Simulation summary

1. clean C54-TiSi2(001), O atom (in OH; bonded to H, and to Ti of the surface; accepting an H bond from O) of reacted H2O2 (split into OH (on Ti) and OH (on Si and Ti)), surface concentration Γ = 0.64 nm⁻²: PBEsol ΔSCF on r2SCAN+rVV10 geometries (remark: its lab check passed, but had no case like this; the thin slab distorts; the surface is metastable, as it has a lower form; other products may be lower) core-level O 1s binding energy (from the Fermi level, calibrated to one measured line) 531.42 eV
2. Si(100)-(2×1), with one OH and one H on each dimer, and every OH on the same side of the row, O atom (bonded to 2 Si of the surface) of reacted N2O (split into N2 (with no bond to the surface) and O (on Si)), coverage 0.85 per nm²: PBEsol ΔSCF on r2SCAN+rVV10 geometries (remark: other products may be lower) core-level O 1s binding energy (from the vacuum level of the adsorbate-free surface, calibrated to one measured line) 535.78 eV
3. α-cristobalite SiO2(101) with 4.9 Q³ silanols/nm², surface O atom (bonded to Si, and to Sb of the adsorbate; 0.1 Å below the adsorbate-free surface's top heavy atom) beside reacted Sb(NMe2)3 (turned into C6H19N3Sb (with H from the slab, on O)), surface concentration Γ = 0.61 nm⁻²: r2SCAN ΔSCF on r2SCAN+rVV10 geometries (remark: its lab check passed, but had no case like this; other products may be lower; less sure, as electrons probably drifted into a level that the hole pulls down) core-level O 1s binding energy (from the vacuum level of the adsorbate-free surface, calibrated to one measured line) 535.62 eV, core-level O 1s binding-energy shift (relative to the substrate's own line) -2.35 eV, final-state (screening) part of the O 1s shift (relative to the substrate's own line) -0.85 eV
4. TiN(001)/m-HfO2(010)/TiN(001) stack with 3.7 extra O atoms per nm², O atom (bonded to 1 Mg at 1.96 Å and 2 Hf at 1.96 to 2.06 Å; bonded to the added Mg; 4.2 Å into the monoclinic HfO2(010) from the electrode's outer plane) at Mg on Hf's site (3.2 Å into the monoclinic HfO2(010) from the electrode's outer plane) in a stack: LAK ΔSCF on r2SCAN geometries (remark: atoms' shifts narrowly missed their lab check; one small model of the interface; the oxide's binding energies are probably too high) core-level O 1s binding energy (from the Fermi level, calibrated to one measured line) 530.10 eV
5. (2×2) phase of fcc-site O on Ir(111) at 1/4 ML coverage, surface O atom (bonded to Ir, and to Si of the adsorbate; 0.9 Å above the adsorbate-free surface's top heavy atom) beside reacted SiH(NMe2)3 (rearranged), surface concentration Γ = 0.98 nm⁻²: r2SCAN ΔSCF on r2SCAN+rVV10 geometries (remark: its lab check passed, but had no case like this; other products may be lower) core-level O 1s binding energy (from the Fermi level, calibrated to one measured line) 530.19 eV
6. Mo(110), with half a layer of O in threefold hollows (2×1), surface O atom (bonded to 3 Mo, and to Mo of the adsorbate; 0.1 Å above the adsorbate-free surface's top heavy atom) beside reacted Mo(CO)6 (split into C5MoO5 (on Mo and O) and CO (on Mo)), coverage 0.89 per nm²: PBEsol ΔSCF on r2SCAN+rVV10 geometries (remark: its lab check passed, but had no case like this; other products may be lower) core-level O 1s binding energy (from the Fermi level, calibrated to one measured line) 531.09 eV
7. pristine α-Al2O3(0001), surface O atom (bonded to H and 3 Al; donating an H bond to O; 0.1 Å below the adsorbate-free surface's top heavy atom) beside reacted hexafluoroacetylacetone (enol) (split into C5HF6O2 (on Al) and H (on O)), surface concentration Γ = 0.73 nm⁻²: PBEsol ΔSCF on r2SCAN+rVV10 geometries (remark: its lab check passed, but had no case like this; other products may be lower) core-level O 1s binding energy (from the vacuum level of the adsorbate-free surface, calibrated to one measured line) 538.13 eV, core-level O 1s binding-energy shift (relative to the substrate's own line) 2.67 eV
8. hydroxylated monoclinic HfO2(001), with 7.6 bridging OH per nm², surface O atom (bonded to H and 2 Hf; accepting an H bond from O, donating an H bond to O; 0.2 Å below the adsorbate-free surface's top heavy atom) beside reacted acetylacetone (enol) (split into C5H7O2 (on Hf) and H (on O)), coverage 0.95 per nm²: r2SCAN ΔSCF on r2SCAN+rVV10 geometries (remark: its lab check passed, but had no case like this; other products may be lower) core-level O 1s binding energy (from the vacuum level of the adsorbate-free surface, calibrated to one measured line) 536.29 eV, core-level O 1s binding-energy shift (relative to the substrate's own line) 0.99 eV, initial-state part of the O 1s shift (relative to the substrate's own line) 0.26 eV, final-state (screening) part of the O 1s shift (relative to the substrate's own line) 0.73 eV
9. ZrO2(-111) (monoclinic, hydroxylated, bridging OH at 4.5 nm⁻²), surface O atom (bonded to 2 H and Zr; donating 2 H bonds to O; 0.6 Å above the adsorbate-free surface's top heavy atom) beside reacted HCOOH (split into CHO2 (on Zr) and H (on O)), surface concentration Γ = 0.75 nm⁻²: HSE06 ΔSCF on r2SCAN+rVV10 geometries (remark: its lab check passed, but had no case like this; other products may be lower) core-level O 1s binding energy (from the vacuum level of the adsorbate-free surface, calibrated to one measured line) 537.98 eV, core-level O 1s binding-energy shift (relative to the substrate's own line) 3.35 eV
10. bare Cu(111), O atom (bonded to C, and to Cu of the surface) of intact adsorbed EtCOOH, coverage 1.14 per nm²: r2SCAN ΔSCF on r2SCAN+rVV10 geometries (remark: its lab check passed, but had no case like this) core-level O 1s binding energy (from the Fermi level, calibrated to one measured line) 532.23 eV
11. gaseous dichlorodioxomolybdenum (MoO2Cl2), O atom (bonded to Mo; one of 2 alike), molecule in isolation: RPBE ΔSCF on r2SCAN+rVV10 geometries (remark: its lab check passed, but lacked some of these elements) core-level O 1s binding energy (from the vacuum level, calibrated to one measured line) 538.25 eV, core-level O 1s binding-energy shift (relative to O bonded to 2 H in gaseous H2O) -1.65 eV
12. hydroxylated bixbyite Y2O3(111) substrate with 3.1 × 10¹⁴ bridging OH groups/cm², surface O atom (bonded to 4 Y; 1.8 Å below the surface's top heavy atom; one of 12 alike): r2SCAN ΔSCF on r2SCAN+rVV10 geometries (remark: its lab check passed, but had no case like this) core-level O 1s binding energy (from the vacuum level, calibrated to one measured line) 532.79 eV, core-level O 1s binding-energy shift (relative to the substrate's own line) -0.10 eV, initial-state part of the O 1s shift (relative to the substrate's own line) -0.24 eV, final-state (screening) part of the O 1s shift (relative to the substrate's own line) 0.14 eV
13. clean (110) surface of RuO2, surface O atom (bonded to 2 Ru; level with the surface's top heavy atom; one of 6 alike): r2SCAN ΔSCF on r2SCAN+rVV10 geometries core-level O 1s binding energy (from the Fermi level, calibrated to one measured line) 528.42 eV, core-level O 1s binding-energy shift (relative to the substrate's own line) -0.95 eV, initial-state part of the O 1s shift (relative to the substrate's own line) -0.24 eV, final-state (screening) part of the O 1s shift (relative to the substrate's own line) -0.71 eV
14. orthorhombic Hf0.5Zr0.5O2 film between (001)-oriented tungsten electrodes, with 6.0 extra oxygen atoms per square nanometer, mean line of the regular O atoms 3 to 5.5 Å from the metal in the orthorhombic Hf0.5Zr0.5O2 in a stack: LAK ΔSCF on r2SCAN geometries (remark: one small model of the interface; the stack has a lower, rebuilt form; the oxide's binding energies are probably too high) core-level O 1s binding energy (from the Fermi level, calibrated to one measured line) 530.65 eV
15. bare Al(111) slab, O atom (in MoO2; bonded to Mo, and to 2 Al of the surface; one of 2 alike) of the adsorbed product of the step MoO2Cl* → MoO2* + Cl* (earlier: MoO2Cl2 dissociates at its bond to Cl), surface concentration Γ = 0.91 nm⁻²: RPBE ΔSCF on r2SCAN+rVV10 geometries (remark: its lab check passed, but had no case like this; the product may have lower forms) core-level O 1s binding energy (from the Fermi level, calibrated to one measured line) 530.12 eV
16. bare Ru(0001), O atom (bonded to 3 Ru of the surface; one of 2 alike) of reacted RuO4 (split into O2Ru (on Ru) and 2 × O (on Ru)), coverage 0.99 per nm²: PBEsol ΔSCF on r2SCAN+rVV10 geometries (remark: its lab check passed, but had no case like this; other products may be lower) core-level O 1s binding energy (from the Fermi level, calibrated to one measured line) 530.55 eV